With LAK, we obtain for the indium aluminum antimonide InAlSb2 [R3m] (at a pressure of 4 GPa) a computed band gap Eg of 1.17 eV.

Calculations on the thallium scandium fluoride TlScF4 [P4/mmm] with PBE0 yield a computed band gap Eg of 6.60 eV.

Calculations on the gallium oxide Ga2O3 [Cc] with LDA yield a computed band gap Eg of 2.52 eV. In the lab, Ga2O3 (β, monoclinic) shows a band gap of 4.6 eV (direct, approximate).

With PBE, we obtain for SnSiS4 [P-3m1] a computed band gap Eg of 0.00 eV.

With PBE, we obtain for the hafnium titanium vanadium selenide HfTi2VSe8 [P2/m] a computed band gap Eg of 0.00 eV.

Calculations on θ-TaN [P-6m2] (uniaxially strained by +3.6% along [0001], zero transverse strain) with PBEsol yield a computed band gap Eg of 0.00 eV. When unstrained TaN (ε, hexagonal, P-62m) is measured, the band gap is 0 eV (a metal, no gap).

Calculations on Ge3Sn3N8 [P-6] (at a pressure of 10 GPa) with GLLB-SC yield a computed band gap Eg of 2.14 eV.

Calculations on the gallium aluminum tin oxide Ga2Al2SnO8 [C2/m] with HSE06 yield a computed band gap Eg of 4.84 eV.

With HSE06@PBE, we obtain for a 2D sheet of zirconium tin sulfide ZrSn2S6 (in-plane strain: -0.5%, biaxial) a computed band gap Eg of 1.85 eV.

With PBE, we obtain for the scandium gallium nitride Sc2GaN3 [P-3m1] (lattice parameters set to Sc2InN3 values) a computed band gap Eg of 0.86 eV.

Calculations on the gallium nitride GaN (biaxially strained by +3% in the (0001) plane) with GLLB-SC yield a computed band gap Eg of 2.71 eV. When unstrained GaN (2H, P63mc) is measured, the band gap is 3.39 eV (direct).

Calculations on W2Mo2S7Te [P3m1] (+0.75% biaxial strain in the (0001) plane) with rev-vdW-DF2 yield a computed band gap Eg of 0.16 eV.

Calculations on the vanadium molybdenum nitride VMo2N3 [P-6m2] with LDA yield a computed band gap Eg of 0.00 eV.

With WC, we obtain for SnGeSi6 [P-42m] (+0.75% uniaxial strain along [110]) a computed band gap Eg of 0.15 eV.

With HSE06, we obtain for ScNO4 [I41/amd] a computed band gap Eg of 5.44 eV.

Calculations on ScGa2AlN4 [Pm] with LDA yield a computed band gap Eg of 2.81 eV.